First-principles data

| Crystal | Space group | System | Functional | Result |
|---|---|---|---|---|
| Fe2MnSi | Fm-3m | (100) surface, ending in 2 Fe over MnSi and, on the other side, ending in MnSi over 2 Fe | r2SCAN meta-GGA | γ_avg 2.23 J/m²; mean direction-averaged surface stress (tensile positive) 2.1 N/m |
| Ni2TbB2C | I4/mmm, no. 139 | (001) slab, top layer TbC, then B | r2SCAN meta-GGA | WF 2.86 eV |